Calculated properties

## clean AlN(0001) (2×2) Al-adatom surface, reaction Si2H6(g) → SiH3* + SiH3* (dissociative adsorption; SiH3 goes to the Al adatom and SiH3 to the Al rest atom) at an adatom and the nearest rest atom (bare Al and bare Al), 1.00 nm² cell
r2SCAN+rVV10 results
remark: one fragment hasn't reached its own site; other bonds change too; the product isn't quite the equation's
ZPE correction to ΔE<sub>r</sub>, separated reactants → product: 0.03 eV

## a free-standing (-111) film of 6 cation layers cut from monoclinic (P21/c) Hf0.5Zr0.5O2, Hf and Zr in alternate planes, 2×1 cell, bare, doped with 2 Y for Hf and 1 O vacancy per 88 Å² cell, dopants in the second cation layer
LDA on r2SCAN+rVV10 geometries results
remark: not checked against measurements; includes a move of the O vacancy to the surface
dopant solution energy (bixbyite Y<sub>2</sub>O<sub>3</sub> consumed, monoclinic HfO<sub>2</sub> formed): 0.349 eV per Y
change in vacuum-level offset upon doping (face nearer the dopants minus far face): -0.29 eV

## zinc-blende CdTe (space group F-43m), Ru on Cd's site, net spin 4 μB at charge 0 and 3 μB at charge -1
HSE06 results
remark: such values missed their lab check
photoluminescence linewidth at 0 K for recombination of a conduction-band electron with the defect in charge state 0: 0.11 eV
0 K emission peak width (FWHM) for capture of a VBM hole by the -1 charge state: 0.10 eV

## RuTi (space group No. 221), vacancy-mediated migration of tantalum, starting from Ta on Ru's site and a vacancy of Ru, whose lowest pair has Ta moved to Ti's site
r2SCAN results
QTAIM charge of Ta in the ground-state configuration: 0.93 e
Ta magnetic moment in the lowest-energy configuration: 0.12 μB
ΔV<sub>rel</sub> (ground state): 2.9 Å³
nearest tantalum-ruthenium separation in the lowest-energy state: 2.64 Å
nearest tantalum-titanium separation in the lowest-energy state: 2.77 Å

## amorphous indium-zinc oxide (1:2 In:Zn), O atom (neighbours Zn at 1.96 Å (which has 4 O), Zn at 2.03 Å (4 O), Zn at 2.05 Å (4 O), Zn at 2.24 Å (5 O)), defect-free, quenched sample 2, 1 eV broadening, energy scale calibrated to ZnO's measured peak
LAK with a full core hole on r2SCAN geometries results
remark: not checked against measurements; a learned potential made the glass
absolute height of the 1st of 3 peaks in the oxygen K-edge absorption spectrum: 1.13 Mb
absolute height of the 2nd of 3 peaks in the oxygen K-edge absorption spectrum: 0.68 Mb
O K-edge XANES peak cross-section (peak 3 of 3): 0.43 Mb

## Si-I, silicon–antimony complex (Si<sub>i</sub>–Sb<sub>Si</sub>), net spin 0 μB at charge +1 and 1 μB at charge 0, in a metastable form at charge +1
HSE06 results
remark: it has rearranged away from the named sites
generalised configuration coordinate offset ΔQ between the +1 and 0 charge states: 1.28 amu^½ Å
ΔR<sub>max</sub> between charge states +1 and 0: 0.09 Å

## Sb grain-boundary diffusion in fcc Ir along the Σ5 (210)[001] symmetric tilt boundary
r2SCAN results
remark: this method missed its lab check
excess energy of Sb on a substitutional site over the most favorable Sb configuration there: 0.00 eV
energy of substitutional Sb paired with an Ir-site vacancy, relative to the lowest-energy Sb state there: 0.20 eV
interstitial or interstitialcy Sb defect energy, with the most stable Sb state there as zero: 1.91 eV

## monoclinic HfO<sub>2</sub> (space group No. 14), copper–barium complex (Cu<sub>i</sub>–Ba<sub>Hf</sub>), charge +1, spin 1, about C1 symmetry, nucleus: O with 1 Cu at 1.93 Å and 3 Hf at 2.11 to 2.22 Å, 1.93 Å from the atom with the most spin
r2SCAN on HSE06 geometries results
remark: in a test radical the isotropic part was over 25% off the all-electron value
¹⁷O isotropic hyperfine coupling constant: -21.6 MHz
anisotropic part b of the ¹⁷O hyperfine interaction (A∥ = a<sub>iso</sub> + 2b): -9.31 MHz

## C-type O<sub>3</sub>Y<sub>2</sub>, silicon–fluorine complex (Si<sub>Y</sub>–F<sub>O</sub>), charge -1, C1 symmetry, local vibrational mode: the 2nd highest of 2, mainly a stretch of O-Si
PBEsol at r2SCAN's lattice results
remark: its lab check passed, but had no case like this
harmonic vibrational frequency: 686 1/cm

## tetragonal (P42/nmc) Hf0.5Zr0.5O2 with Sc on 6.25% of the cation sites and P on 6.25% of the cation sites, stress-free, one quasi-random Hf14Zr14Sc2P2O64 cell
LDA results
remark: the same calculation in r2SCAN+rVV10 missed its lab check; the tetragonal cell is distorted, and is tetragonal only on average
ΔE relative to the polar Pca2_1 phase: -85.0 meV per formula unit

## cation-codoped polar orthorhombic HfO<sub>2</sub> containing Y (6.25% of cation sites) and Ta (6.25% of cation sites), (001) film at -2% biaxial strain, one quasi-random Hf28Y2Ta2O64 cell, uniform polarization reversal with oxygen crossing the cation planes, through Pbcm
PBEsol results
remark: the same calculation in r2SCAN+rVV10 missed its lab check; real films switch at far lower fields
homogeneous-switching coercive field from the path's steepest slope, forward: 21.3 MV/cm
intrinsic coercive field for backward switching, from the steepest slope of the energy path: 21.8 MV/cm

## bare TiN(100), band of the Hf-Cl stretch of Cl bonded to Hf and Ti (2 modes per cell) at the reacting site after the step HfCl4 → HfCl3* + Cl*, 1.2 nm² cell
r2SCAN+rVV10 results
remark: the product may have lower forms
average length of the bonds undergoing the stretching vibration: 2.371 Å
bond-parallel Cartesian force constant k<sub>∥</sub> between the two bonded atoms: 11.6 eV/Å²

## 2H-MoS2 (space group P63/mmc), vacancy of S, net spin 0 μB at charge 0 and 1 μB at charge -1
HISS results
remark: may be a broken-symmetry spin state; from an extrapolated curve; such barriers missed their lab check, and real ones can be far lower
classical activation energy for electron capture at charge 0, from the CC diagram: 1.15 eV

## HfO<sub>4</sub>Zr (space group No. 7), silicon–fluorine complex (Si<sub>Hf</sub>–F<sub>O</sub>), polar orthorhombic phase, Hf and Zr in alternate (001) planes, charge 0, spin 1/2, on the O site with 2 Hf and 1 Zr at a mean 2.11 Å, about C1 symmetry, nucleus: Zr with 7 O at 2.10 to 2.29 Å, 3.3 Å from the atom with the most spin
r2SCAN on HSE06 geometries results
remark: this charge is never the stable one; the isotropic part is numerically unsure by about 3 MHz; the isotropic part lacks core polarization; in a test radical the isotropic part was over 25% off the all-electron value
⁹¹Zr isotropic hyperfine coupling constant: -5.57 MHz

## unsupported (11-20) film of hexagonal (P-3m1) La<sub>2</sub>O<sub>3</sub>, 8 cation layers thick, indexed on a 3.9 × 3.9 × 6.1 Å cell, with 2 HF taken up on each face per 41 Å² cell
r2SCAN+rVV10 results
remark: the same calculation in HSE06 missed its lab check; sensitive to the arrangement of H; the k-mesh can miss a band edge
ionisation energy I from bulk E<sub>v</sub> (mean of top and bottom faces): 5.18 eV

## 4H-CSi (space group No. 186), titanium–chlorine complex (Ti<sub>Si</sub>–Cl<sub>C</sub>), 4H polytype, charge 0, spin 1/2, on the quasi-cubic site of C and the quasi-cubic site of Si, about Cs symmetry, nucleus: Cl with 2 Si at 2.22 to 2.24 Å and 1 Ti at 2.41 Å, part of the defect, 2.41 Å from the atom with the most spin
HSE06 results
remark: the ground state is unsure
eQV_zz/h for ³⁵Cl: 20.1 MHz
asymmetry of the EFG tensor: 0.66
site spin magnetisation (Voronoi-cell integration): 0.026 electrons
PAW-sphere s spin population of the atom: -0.001 electrons
PAW-sphere p spin population of the atom: -0.009 electrons
d-orbital spin population in the atom's PAW sphere: 0.010 electrons

## diffusion of the pair of substitutional P and a vacancy on Si sites along the (110) twin boundary in MnP-type NiSi
RPBE results
remark: not checked against measurements
energy barrier to migration along [001]: 1.71 eV
energy barrier to migration along [1-10]: 1.71 eV
minimum migration barrier over directions, relative to the bulk value: 0.33 eV
migration barrier in the easiest direction minus the bulk's, plus the segregation energy: -0.33 eV

## a parallel bilayer of CdI2-type ZnCl2 on GaS in AbbA BcA stacking, sites lettered from the bottom, anions in capitals, strained to a common lattice
HSE06-D3(BJ) on r2SCAN+rVV10 geometries results
remark: not checked against measurements
ΔV (top vacuum − bottom vacuum): 72.2 mV

## solid FeF<sub>3</sub> (space group R-3c), etch reaction FeF3(s) + 3 HCl(g) → FeCl3(g) + 3 HF(g)
ωB97M-V//r2SCAN+rVV10 results
remark: only r2SCAN+rVV10 has a lab check's verdict
net reaction energy per atom removed: 2.12 eV

## HNMe2 adsorbed on fluorinated bixbyite In2O3(111), with 10.1 F per nm², coverage 0.56 per nm², intact
rev-vdW-DF2//r2SCAN+rVV10 results
remark: not checked against measurements; one of several forms of this termination
adsorption energy E<sub>ads</sub> (negative = exothermic): -1.62 eV

## gaseous Hf(CF3)(NMe2)3, name: tris(dimethylamido)(trifluoromethyl)hafnium
ωB97M-V//ωB97X-D3(BJ) results
E(cation, rearranged minimum) − E(cation, neutral geometry): -2.39 eV

## amorphous phase of In-Ga-Zn-O with 3:2:1 cation stoichiometry, O atom (bonded to 2 In and 2 Ga; 3.59 Å from the defect) at an O vacancy (charge 0; the missing O was bonded to 1 In and 2 Ga; nearest metals In at 1.7 Å, Ga at 1.8 Å, Ga at 2.6 Å, Ga at 3.1 Å and In at 3.8 Å)
r2SCAN results
remark: such values missed their lab check; a learned potential made the glass
¹⁷O QCC (C_Q): 2.32 MHz
asymmetry η<sub>Q</sub> of the quadrupole coupling tensor: 0.69

## bare (0001) β-Si<sub>3</sub>N<sub>4</sub>, reacted AlMe2(OiPr) (split into Al (on N), 2 × CH3 (on Si) and C3H7O (on Si)), coverage 0.67 per nm²
r2SCAN on r2SCAN+rVV10 geometries results
remark: the surface is metastable, as it has a lower form; other products may be lower
E<sub>vac</sub>(with adsorbate) − E<sub>vac</sub>(without adsorbate): -0.75 eV

## diffusion of the pair of substitutional Ta and a vacancy on Si sites along the coincidence interface of tetragonal MoSi2(110) with Ti-terminated TiN(111), matched at 4:9 surface cells, rotated by 0.1°, TiN strained by 0.9% and 0.6%
r2SCAN results
remark: this method missed its lab check; an idealized interface; may be too low, as the bulk's cell is small
migration barrier in the easiest direction minus the bulk's, plus the segregation energy: -0.50 eV